First-principles data

Task: estimate the HSEsol result for Mn5FePt2Ni8 in P-1 (-2% biaxial strain in the (001) plane).
Answer: density of electronic states g(E) within roughly 0.4 eV on either side of the Fermi level 0.327 states/eV per atom, spin polarization ratio near the Fermi energy -34.19 % and maximum site-projected spin moment 3.869 Bohr magnetons

Q: What does rMS-RPBEl give for Ir4Mn in C2/m (at 8 GPa)?
A: The density of electronic states g(E) within roughly 0.4 eV on either side of the Fermi level is 0.821 states/eV per atom and the maximum site-projected spin moment is 2.930 Bohr magnetons.

Q: What does r2SCAN+rVV10+SOC give for trigonal Pt3SnZrSe10 in P3m1 (+0.8% (0001) biaxial strain)?
A: The density of electronic states g(E) within roughly 0.4 eV on either side of the Fermi level is 0.158 states/eV per atom.

Q: What does MGGAC give for triclinic InAlIr2O8 in P-1?
A: The density of electronic states g(E) within roughly 0.4 eV on either side of the Fermi level is 0.382 states/eV per atom.

Q: What does r2SCAN+SOC give for monoclinic ordered In0.625Ga0.375As in C2/m (remark: doubtful)?
A: The density of electronic states g(E) within roughly 0.4 eV on either side of the Fermi level is 0.456 states/eV per atom.

Task: estimate the vdW-DF result for cubic NiIrMo2Si2 in F-43m (external pressure of 2 GPa).
Answer: density of electronic states g(E) within roughly 0.4 eV on either side of the Fermi level 0.960 states/eV per atom

Q: What does HSE06+D3(BJ) give for monoclinic Sn3TiTeS7 in Pm?
A: The density of electronic states g(E) within roughly 0.4 eV on either side of the Fermi level is 0.092 states/eV per atom.

Task: estimate the rev-vdW-DF2 result for 1T-CrS2.
Answer: density of electronic states g(E) within roughly 0.4 eV on either side of the Fermi level 0.657 states/eV per atom, spin polarization ratio near the Fermi energy 80.29 % and maximum site-projected spin moment 2.300 Bohr magnetons